Computed values

formula	space group	theory	remark	absorption onset (α = 1 μm⁻¹) [eV]
MgAgLuS3	P3m1	r²SCAN with independent particles and HSE06's gap, where absorption reaches 1 per μm	by direct transitions alone, 1.48 eV above the indirect gap	3.13